At the HSE06 level, the •GeO_3 dangling-bond defect in the near-interface region of a nitrided GeO2/Ge(001) stack (5.1 Å into the amorphous GeO2 from interface 1, total charge 0, reaction: Ge• + HF → Ge-F + H) (remark: one path at one site in one model; an end point may not be fully relaxed; not checked against measurements) shows a ΔE_rxn (separated reactants → separated products) of 0.68 eV.